DFT results

## huntite-type EuAl3B4O12, N_O (site 2 of 3), 1 in 24
DFT (r2SCAN) results
remark: doubtful: the reference from which the result counts may be unsound
energy of substitution: 4.81 eV